amorphous Zr67Ti33 oxide by r2SCAN+rVV10 (remark: a learned potential made the glass; this method failed its lab check; its conductivities tend to be low) → κ$_{AF}$ at 600 K 1.27 W m⁻¹ K⁻¹
a-Si$_{0.72}$La$_{0.28}$O$_{1.86}$ by r2SCAN+rVV10 (remark: a learned potential made the glass; this method failed its lab check; its conductivities tend to be low) → κ$_{AF}$ at 600 K 0.779 W m⁻¹ K⁻¹
a-Si–B–C (54 at.% Si, 34 at.% B and 12 at.% C, 2.315 g/cm3) by r2SCAN+rVV10 (remark: a learned potential made the glass) → constant-volume specific heat (harmonic approximation, 100 K) 0.275 kJ/(kg K), constant-volume specific heat (harmonic approximation, 150 K) 0.470 kJ/(kg K), constant-volume specific heat (harmonic approximation, 200 K) 0.630 kJ/(kg K), constant-volume specific heat (harmonic approximation, 250 K) 0.754 kJ/(kg K), constant-volume specific heat (harmonic approximation, 300 K) 0.848 kJ/(kg K), constant-volume specific heat (harmonic approximation, 400 K) 0.975 kJ/(kg K)
a-Si$_{0.5}$K$_{0.3}$P$_{0.15}$Na$_{0.05}$O$_{1.55}$ by r2SCAN+rVV10 (remark: a learned potential made the glass; this method failed its lab check; its conductivities tend to be low) → Allen–Feldman (AF) thermal conductivity at T = 300 K 0.530 W m⁻¹ K⁻¹, thermal diffusivity a (T = 300 K) 0.313 mm²/s
amorphous Si49Y30B21 oxide by DFT (r2SCAN) (remark: a learned potential made the glass) → ε(0) 7.313
a-Ge$_{0.23}$As$_{0.29}$Se$_{0.24}$S$_{0.24}$ by r2SCAN+rVV10 (remark: a learned potential made the glass) → mass density 3.99 g/cc
a-Y–O (40 at.% Y and 60 at.% O) by r2SCAN+rVV10 (remark: a learned potential made the glass) → amorphous limit of thermal conductivity (Cahill–Pohl) at 300 K 0.94 W m⁻¹ K⁻¹, high-temperature limit of the Cahill-Pohl minimum thermal conductivity 1.1 W m⁻¹ K⁻¹, longitudinal sound speed c$_L$ 5.65 km/s, transverse sound speed c$_T$ 2.96 km/s
a-Si$_{0.54}$B$_{0.4}$Li$_{0.06}$O$_{1.71}$ by r2SCAN with HSE06's shift (remark: a learned potential made the glass) → theoretical optical band gap E$_g$ from the Tauc plot 7.730 eV, real part of the refractive index at 633 nm 1.487
a-As–Se–S (10 at.% As, 60 at.% Se and 30 at.% S) by r2SCAN+rVV10 (remark: a learned potential made the glass; this method failed its lab check; its conductivities tend to be low) → κ$_{AF}$ at 600 K 0.130 W m⁻¹ K⁻¹
amorphous Mo$_{0.59}$Nb$_{0.25}$Ti$_{0.16}$ alloy by DFT (r2SCAN) (remark: a learned potential made the glass; some cells are partly ordered; not converged) → absolute Seebeck coefficient at 300 K 2.7 uV/K
a-Sn$_{0.68}$Al$_{0.19}$Zn$_{0.07}$Ga$_{0.06}$O$_{1.805}$ by DFT (r2SCAN) (remark: a learned potential made the glass) → ε(0) 13.631
amorphous Si41N30H29 at 2.366 g/cm³ by r2SCAN+rVV10 (remark: a learned potential made the glass) → Young's modulus 127.423 GPa, average nearest-neighbor bond length 1.866 angstrom, ΔE$_f$ -0.515 eV/atom, pressure (−Tr(σ)/3) 1.541 GPa